La2GaTe (lanthanum gallium telluride) (Cmcm, #63), (001) surface plane, 8.7 Å thick by PBEsol -> calculated band gap Eg 0.00 eV
SrMgAgSn2 (I-4m2) by HSE06 -> calculated band gap Eg 0.00 eV
MnSi2 (manganese silicide) (I4/mmm, #139), (001) surface plane, 3.7 Å thick by HSE06 -> calculated band gap Eg 0.00 eV
Cs2MgBr4 (cesium magnesium bromide) (I4/mmm, #139) by PBEsol -> calculated band gap Eg 3.77 eV
Mg12Zn2InGa3 (P-6) by MVS -> calculated band gap Eg 0.00 eV
Fe2GeSi (P4/mmm), (110) surface, 3.9 Å film by PBEsol+SOC -> calculated band gap Eg 0.00 eV
HfTa3WC5 (hafnium tantalum tungsten carbide) (I4mm, #107), (110) surface plane, 8.9 Å thick by HSE06 -> calculated band gap Eg 0.00 eV
Nb-W-Mo compound Nb2WMo6 (C2/m, #12) by PBEsol -> calculated band gap Eg 0.00 eV
Sc-Au-Ag compound Sc6Au5Ag (Cmmm, #65), (010) surface plane, 21.5 Å thick by HSE06 -> calculated band gap Eg 0.00 eV
Pt2Ni3Si2 (platinum nickel silicide) (C2/m, #12) by r2SCAN -> calculated band gap Eg 0.00 eV
TiTaCu (P4/nmm) by PBEsol -> calculated band gap Eg 0.00 eV
CoRu3GeSi3 (R3, #146) by HSE06 -> calculated band gap Eg 0.00 eV